{"compound": "cubic HfFe", "space_group": "Fd-3m", "system": "elements: metals", "method": "DFT (r2SCAN)", "ΔE for the lowest-energy site swap of two unlike atoms [eV]": 1.69}
{"compound": "orthorhombic BiRhHf15Ti7O48", "space_group": "Cmm2", "method": "r2SCANh", "calculated Eg^SOC [eV]": 1.75, "crystal density [g/cm³]": 7.99, "E_compound − E_competing phases [meV atom⁻¹]": 67}